r²SCAN run on vanadium manganese silicide V17Mn3Si12 [No. 38] finished: smallest manganese–manganese separation d_min = 2.35 Å, smallest silicon–silicon separation d_min = 2.35 Å, minimum V–Mn interatomic distance = 2.35 Å, minimum Mn–Si interatomic distance = 2.42 Å, minimum V–Si interatomic distance = 2.45 Å
r²SCAN run on Y5Mo2C7 [Cmmm] finished: smallest carbon–carbon separation d_min = 1.35 Å, minimum Mo–C interatomic distance = 2.09 Å, minimum Y–C interatomic distance = 2.40 Å
r²SCAN run on MnCmOTe2 [C2/m] finished: minimum Mn–O interatomic distance = 2.17 Å, closest curium–oxygen separation = 2.30 Å, minimum Mn–Te interatomic distance = 2.70 Å
r2SCAN+U run on rubidium nickel platinum oxide Rb2NiPt2O6 [No. 12] finished: minimum Pt–O interatomic distance = 2.04 Å, minimum Ni–O interatomic distance = 2.09 Å, minimum Rb–O interatomic distance = 2.80 Å
r²SCAN run on iron zirconium nitride FeZr6N4 [No. 63] finished: minimum Zr–N interatomic distance = 2.26 Å, minimum Fe–Zr interatomic distance = 2.54 Å
r2SCAN+rVV10 run on C22H14Br2F4N6O2Zn [No. 5] finished: minimum Zn–Br interatomic distance = 2.33 Å
r2SCAN+U run on strontium nickel titanium oxide SrNi3Ti4O12 [No. 204] finished: minimum Ti–O interatomic distance = 1.97 Å, minimum Ni–O interatomic distance = 2.01 Å, minimum Sr–O interatomic distance = 2.66 Å
r2SCAN+rVV10 run on rubidium lanthanum zinc telluride RbLaZnTe3 [No. 63] finished: minimum Zn–Te interatomic distance = 2.64 Å, minimum La–Te interatomic distance = 3.20 Å, minimum Rb–Te interatomic distance = 3.66 Å